Calculated properties

At the TASK on r2SCAN+rVV10 geometries level, a tetragonal P4mm PbZr0.5Ti0.5O3(001) ferroelectric capacitor with Ir(001) electrodes under short-circuit boundary conditions (16 cation planes thick, ending in (Zr,Ti)O2 below and PbO above, ordered alloy, fcc Ir strained to fit the film, abrupt single-domain model, polarized toward the top interface) (remark: not checked against measurements) shows an electric field in the film perpendicular to the interfaces (positive in the polarisation direction) of 0.6 MV/cm.

According to r2SCAN, Hf on Si's site near the interface of monoclinic HfO2(001) on amorphous SiO2 (a-SiO2 side, 0.9 Å from interface 2, site with 4 O nearest neighbors) (remark: one site in one model; shallow levels aren't counted) has a stable charge across the gap of monoclinic HfO2 of 0.00 e.

At the r2SCAN level, an O atom (bonded to 1 In, 1 Ga and 1 Zn; 3.42 Å from the defect) at an O vacancy holding one H (charge -1; as H on metal; the missing O was bonded to 1 In, 1 Ga and 1 Zn; nearest metals Ga at 1.6 Å, In at 1.9 Å, Zn at 1.9 Å, Ga at 3.2 Å and In at 3.5 Å) in amorphous InGaZnO4 (cooled at 3 K/ps) (remark: such values missed their lab check; a learned potential made the glass; metals trap two of the electrons, and in HSE06 such forms are almost never as stable as charge +1; includes a lasting rearrangement of the glass; the sign means little, as η is near 1) shows a nuclear quadrupole coupling constant C_Q of ¹⁷O of 3.03 MHz and a quadrupolar asymmetry of 1.

According to LDA on r2SCAN+rVV10 geometries, a shorted metal-ferroelectric-metal structure of Pca2_1 Hf0.5Zr0.5O2(001) with Mo(111) as top and bottom electrodes (8 cation monolayers, no alloy disorder, single-domain state, abrupt contacts to bcc Mo strained onto the film, P defined relative to centrosymmetric cubic fluorite) (remark: the same calculation in HSE06 missed its lab check; the electrode is strained by up to 6.3%; an electrode reconstructed) has an electron barrier height for polarization directed away from the interface of 1.02 eV, an electron Schottky barrier height with polarization pointing toward the interface of 2.05 eV and a p-type SBH (polarization into the interface) of 1.96 eV.

According to r2SCAN, a Ga atom (bonded to 4 O at 1.81 to 1.89 Å) (the lower in coupling of 2 such) in amorphous In-Ga-O with In:Ga = 1:5 (defect-free quenched configuration #3) (remark: such values missed their lab check; a learned potential made the glass; the sign means little, as η is near 1) has a quadrupole interaction constant C_Q of the ⁷¹Ga nucleus of -18.0 MHz and a quadrupolar asymmetry of 0.93.

According to r2SCAN, a Zn atom (bonded to 4 O at 1.91 to 2.07 Å) in amorphous 1:1:4 indium-gallium-zinc oxide (defect-free quenched configuration #6) (remark: such values missed their lab check; a learned potential made the glass) has a ⁶⁷Zn NQCC (C_Q) of 21.3 MHz and a quadrupolar asymmetry of 0.42.

According to r2SCAN, an unsupported Ø 2.03 nm nanowire with [110] axial orientation, made of Al3Sc (space group No. 221) (Al82Sc28 per period, 110 atoms in total) has an average relaxation-induced bond strain with respect to the ideal as-cut geometry of 0.0 % and a largest center-to-center distance between atoms across the nanowire of 20.2 Å.

According to HSE06 ΔSCF, a C atom (bonded to 4 Si at 1.86 to 1.93 Å; 3.7 Å from the defect's centre; 3.8 Å into the 4H-SiC from the interface) at interstitial H (charge -1; 6.8 Å into the 4H-SiC from the interface) in a stack of N-incorporated SiO2 on 4H-SiC(11-20) (remark: atoms' shifts narrowly missed their lab check; one small model of the interface) has a C 1s core-level shift (CLS) referenced to the average binding energy inside the 4H-SiC with the defect absent of -0.60 eV.

According to r2SCAN+rVV10, the reaction Hf(OCH3)* + 3 F* → Hf vacancy + HfF3(OCH3)(g) at a top Hf atom (originally bonded to 6 F) on HfF4(-111) surface (A = 1.78 nm² per surface cell) (remark: not checked against measurements) has a desorption energy of the etching product of 3.27 eV.

According to r2SCAN, Rh on Hf's site in HfZrO4 (space group Pc) (net spin 0 μB at charge -1 and 1 μB at charge -2) (remark: the host also self-traps holes; such values missed their lab check) has a FWHM at 0 K of the luminescence from hole capture by a centre of charge -2 of 0.51 eV.

At the level of a mean-field microkinetic model on optB88-vdW//rev-vdW-DF2 (worse than guessing on published processes), thermal ALD of Pt on Pt(111) from Pt(CH2CHCH2)2, then (CH3)3CNH2 (doses: 10 Pa for 2 s then 100 Pa for 10 s, with 5 s purges) (remark: this model missed its lab check; the precursor already loosens a ligand as it lands; the model has no sink for the precursor's carbon, so any that stays limits growth; unlimited, CVD-like growth from an endless supply of gas, with solid C favoured; not yet steady) shows a net Pt GPC at 400 °C of 15 atoms/nm².

At the DD-RSH-CAM level, Nb_Ba in rhombohedral BaTiO3 shows a ZPL energy for hole capture by the +2 charge state of 3.02 eV, a reorganization energy for hole capture by the q = +2 defect of 1.23 eV, an average phonon energy for hole capture in charge state +2 of 61 meV, a classical barrier for nonradiative hole capture in charge state +2 of 0.66 eV, a peak emission energy Eem for hole capture at charge +2 (if radiative) of 1.79 eV and a FWHM at 300 K of the luminescence from hole capture by a centre of charge +2 of 0.71 eV.